Simulation summary

Al7PAs6 (space group R3m, rhombohedral) / DFT (PBEsol) / volume: 22.5 Å³/atom
Cr2La2O3Te2 (space group I4/mmm, tetragonal) / PET-OMat-S (machine-learned potential) (remark: not the ground state) / volume: 20.6 Å³/atom